Simulation summary

crystal  system  theory  remark  estimated outward kinetic energy of the ejected Mo atom after a recoil of 7.485 eV [eV]  estimated outward kinetic energy of the ejected Mo atom after a recoil of 7.897 eV [eV]  estimated outward kinetic energy of the ejected Mo atom after a recoil of 9.544 eV [eV]
initially bare Mo(100), then modified (added S: 1.3 per nm²)  recoil ejection of Mo from the surface, kick along the outward normal to the Mo atom, which has 9 Mo-Mo and 1 Mo-S bonds to the surface and lies 1.42 Å below the highest atom, 0.79 nm² cell at 0 K  r²SCAN molecular dynamics  not checked against measurements; r2SCAN probably overstates the slab's magnetism  0.14  0.54  2.18